Hf(OMe)4 adsorbed on bare θ-TaN(0001), ending in Ta (coverage 1.12 per nm², intact) was studied in r2SCAN+rVV10 (remark: partly dissociated, with a bond stretched by over 18%; the surface is metastable, as it has a lower form), where its largest adsorption-induced change in C-H bond length equals 0.031 Å.
RuCpEt(CO)2 adsorbed on bare Mo(110) (non-dissociative adsorption, θ = 0.89 nm⁻²) was studied in r2SCAN+rVV10, where its largest adsorption-induced change in C-H bond length equals 0.084 Å.